Computed values

Compound & System & Theory & Difference in outward supercell dipole between the transition state and the starting surface (TS minus surface) [e Å] & Transition-state Hirshfeld charge of the reacting silicon atom [e] & Transition-state Hirshfeld charge of the reacting carbon atom [e] & Transition-state Hirshfeld charge of the reacting iodine atom [e] & μ$_{⊥}$(products adsorbed) − μ$_{⊥}$(initial surface) per cell, positive toward the vacuum [e Å] \\
\hline
bare Si(100) slab with p(2×2) dimer buckling & etch step CF3I(g) → CF3 (on 1 Si) + I (on 1 Si) (CF3I breaking its C-I bond), in-plane cell area of 1.18 nm² & r2SCAN+rVV10 & 0.01 & 0.04 & 0.22 & 0.06 & -0.17 \\